Computed values

[r²SCAN+D3(BJ)-ATM] Ti2VSi3 in #38: formation energy = -0.53 eV per atom
[PBEsol+SOC] ordered Mg0.75Cd0.25 in #225: density of states within about 0.2 eV of the Fermi level = 0.382 states/eV per atom